First-principles data

r²SCAN with HSE06 band edges gives Sc(Ti) in rutile TiO2 (growth conditions giving the lowest defect formation energy) (remark: further charges may be stable) a defect formation energy at the valence band maximum (q = +1) of 2.02 eV and a defect formation energy at the valence band maximum (q = -1) of 2.09 eV.
r²SCAN gives a neutral Al vacancy in NdNi2Al3 (space group P6/mmm) (Al-rich) an unrelaxed defect formation energy of 2.55 eV and a change in total magnetization ΔM (4f moments not counted) of 0.0 Bohr magnetons.
r²SCAN predicts that a (110)-oriented surface of La2InGe2 (lanthanum indium germanide) (space group P4/mbm, tetragonal) (La-terminated, with 2 In beneath and, on the other side, Ge-terminated, with La2Ge2 beneath) has an average surface energy of 0.90 J/m² and an isotropic part of the mean tensile surface stress of 1.4 N/m.
r²SCAN gives the (010) surface of DyP5 (space group P21/m) (ending in half a plane of DyP over P) (remark: 4f levels left out) a directionally averaged tensile surface stress of 1.1 N/m.
r²SCAN+rVV10 predicts that a (110)-oriented surface of intermetallic Sr3Al2Bi4 (space group C2/c, monoclinic) (terminated by a half layer of Sr, with Bi beneath) has a shift of the outer Sr atoms toward the vacuum, relative to the slab midplane of -0.32 Å.
r²SCAN gives a (100)-oriented surface of MgCu2-type W2Zr (terminated by a half layer of W, with Zr beneath) a directionally averaged tensile surface stress of 3.0 N/m.
r²SCAN+U predicts that the (01-12) surface of GaMoF6 (space group R-3) (ending in F over 2 F) has an E − E_VBM of occupied surface states of 1.01 eV, an E_CBM − ESS (lowest unoccupied surface state) of 0.28 eV and a directionally averaged tensile surface stress of 0.2 N/m.
r²SCAN with HSE06 band edges gives Ta(Co) in Sr2CoTaO6 (strontium cobalt tantalum oxide) (space group Fm-3m, cubic) (remark: further charges may be stable) a (+2/+1) level relative to the valence band maximum of 3.48 eV and a (+2/+1) level's depth below the conduction band minimum of 0.50 eV.
r²SCAN+rVV10 predicts that the (010) surface of CsTmZnTe3 (space group Cmcm) (ending in Cs over 2 Te) (remark: 4f levels left out) has a directionally averaged tensile surface stress of -0.1 N/m.
r²SCAN with HSE06 band edges gives N(Sb) in Zr2Pt2GaSb (zirconium platinum gallium antimonide) (space group I-42d, tetragonal) a number of unpaired spins in charge state 0 of 0.00, a number of unpaired spins in charge state -1 of 1, a number of unpaired spins in charge state -2 of 0.00, a number of unpaired spins in charge state -3 of 1 and a number of unpaired spins in charge state -4 of 0.00.
HSE gives a (001)-oriented surface of ordered Mg0.5Zn0.5Se (space group P-4m2, tetragonal) (terminated by a half layer of Zn, with Se beneath, from the bulk band edges) an ionization potential (IP) of 6.45 eV.
r²SCAN gives a (110)-oriented surface of intermetallic CaCu4Al8 (space group I4/mmm, tetragonal) (terminated by a half layer of CaCu2, with 2 Al beneath) a surface formation energy of 1.34 J/m².
r²SCAN+rVV10 with HSE06 band edges gives Se vacancy in MgCdSe2 (space group P3m1) (site 1a at 0 0 0.63, in the growth that favours it most) an E_form (EF at midgap) of 1.31 eV.
r²SCAN+rVV10 with HSE06 band edges predicts that Te vacancy in Ba2CaTe3 (space group P-3m1) (site 2d at 1/3 2/3 0.86, in the growth that favours it most) (remark: further charges may be stable) has a defect formation energy at the valence band maximum (q = +2) of -2.44 eV, a defect formation energy at the valence band maximum (q = +1) of -1.35 eV and a defect formation energy at the valence band maximum (q = 0) of 0.76 eV.
r²SCAN gives Nb3MoO8 (niobium molybdenum oxide) (space group Cm, monoclinic) a net spin moment of 0.19 μ_B/atom.
r²SCAN+U predicts that a (11-20)-oriented surface of Sr4NiO6 (strontium nickel oxide) (space group R-3c, rhombohedral) (terminated by 2 Sr, with 2 O beneath) has a surface formation energy of 0.98 J/m².